First-principles data

breaking of the silicon-silicon bond in SiH2(OH)-Si(SiH3)3 (a molecular model of silicon) by liquid water, +3 explicit H2O, pure H2O, direct, no adduct by r²SCAN-D4/SMD//B3LYP-D4 (remark: this method missed its lab check) → ΔG‡(25 °C, largest rise from reactants or any earlier minimum) 70.6 kJ/mol, common logarithm of the transition-state theory (TST) rate per bond per second in pure water at 25 °C 0.4
0.25 ML O(hcp)/Ru(0001)-(2×2), I atom (bonded to Si) of intact adsorbed SiH2I2, surface coverage 0.99 nm⁻² by r²SCAN ΔSCF on r²SCAN+rVV10 geometries (remark: its lab check passed, but had no case like this; at best metastable, as a reacted form is lower; a charge-transfer final state, so the main line may lie higher) → BE(I 3d5/2) relative to the Fermi edge with single-line experimental calibration 618.63 eV
gas-phase reaction cyclo[C(CH3)CH2CH2CHCHCH] → cyclo[C(CH3)CH2CHCHCHCH] + H by CCSD(T)//PBE0-D3(BJ) → ΔH_rxn at 298 K 316.9 kJ/mol
HfO2 in the polar orthorhombic Pca2_1 structure doped with Si at 6.25% of cation sites and containing uncompensated O vacancies at 3.12% of O sites, fully relaxed at zero stress, one Hf30Si2O62 special quasirandom structure, uniform switching path that exchanges the polar and spacer layers by DFT (PBEsol) (remark: not checked against measurements) → ferroelectric switching energy barrier 66.6 meV per formula unit, energy offset of the reversed-polarization state from the starting state, without dopant migration 48.4 meV per formula unit, P_s along c (ΔP/2) 43.8 μC cm⁻²
single H2O inserted into amorphous In-Ga-Zn oxide (1:3:2 cation ratio) as an intact molecule or an OH pair, at a site beside a void where it rests at charge 0 as two hydroxyls, with O bonded to Zn at 2.09 Å, In at 2.27 Å, In at 2.31 Å, and O bonded to Ga at 2.00 Å, Ga at 2.05 Å, Fermi level at the conduction band minimum, against water vapour by r2SCAN meta-GGA (remark: a learned potential made the glass; not checked against measurements, and a related check on crystals missed; without dispersion; one site in one model) → E_f (q = 0) -0.89 eV
clean TiN(100), ordered monolayer of the sulfonic acid C12H26O3S (R-SO3H → RSO3* + ½ H2, R = dodecyl), surface density 3.2 molecules per nm², 2 in each cell by rev-vdW-DF2 → N_gauche in the tails 0 per cell, avg. no. of bonds to substrate 2 per molecule, mean bonding distance between oxygen in the molecule and titanium in the surface 2.10 Å
bare α-Al2O3(0001), I atom (bonded to Al of the surface; one of 2 alike) of reacted SiH2I2 (split into SiH (on O), H (on Al) and 2 × I (on Al)), coverage 0.73 per nm² by r²SCAN ΔSCF on r²SCAN+rVV10 geometries (remark: not checked against measurements; other products may be lower) → I 3d5/2 binding energy shift relative to I bonded to Si in gas-phase SiH2I2 -3.00 eV, initial-state part of BE(I 3d5/2) − BE(3d5/2 of Si-bonded I in SiH2I2 gas) -2.29 eV, final-state effect on the I 3d5/2 core-electron binding energy shift from I bonded to Si in gaseous SiH2I2 -0.71 eV
Cs-I, relaxed using the r2SCAN functional by LAK → ρ₀λ product (constant mean free path approximation) 31.4 ×10⁻¹⁶ Ω m²
corundum-type Ga2O3, substitutional P on the Ga site (P_Ga), neutral defects, 1 × 10²⁰ cm⁻³, directionally averaged by HSE06 (partly with r²SCAN force constants) + T-matrix and Boltzmann transport (remark: the same calculation in r2SCAN missed its lab check) → κ_ph at T = 200 K 19.9 W/(m·K), κ_ph at T = 400 K 9.56 W/(m·K), κ_ph at T = 600 K 6.49 W/(m·K)
O-vacancy defect near the interface of an amorphous SiO2 film on amorphous InGaZnO4 (model #2), layer: amorphous InGaZnO4, distance from interface 2: 2.1 Å, bonded atoms: 1 Ga + 2 In + 1 Zn by TASK (remark: one site in one model; shallow levels aren't counted; a lower structure may be missing) → stable charge state across the a-InGaZnO4 band gap 2 e
gaseous MgI2, name: magnesium diiodide by ωB97X-D3(BJ) → Mg partial atomic charge (Hirshfeld) 0.56 e, Hirshfeld net atomic charge on each iodine -0.28 e
thin-film Al0.67Sc0.33N(0001) capacitor (wurtzite phase, SrO-terminated SrMoO3(001) electrodes, short-circuited), 8 cation planes thick, ordered alloy with zigzag chains of the rarer cation, cubic perovskite SrMoO3 strained to fit the film, abrupt single-domain model by TASK on r²SCAN+rVV10 geometries (remark: the same calculation in HSE06 missed its lab check; an electrode reconstructed; sensitive to spin; carriers spilled into the film in r2SCAN+rVV10, so barriers and fields reflect a pinned band edge, not the interface) → E_C − E_F at the interface that the polarisation points away from 2.41 eV, electron Schottky barrier height with polarization pointing toward the interface -0.77 eV, hole Schottky barrier height with polarization pointing away from the interface 0.50 eV, Schottky barrier for holes Φ_Bp (P toward the contact) 3.68 eV